Computed values

compound & space group & method & mean Bader charge (Y) [e] & mean Bader charge (Sc) [e] & mean Bader charge (Br) [e] \\
\hline
ScYBr$_{6}$ & #5 & r2SCAN+rVV10 & 2.09 & 1.92 & -0.67 \\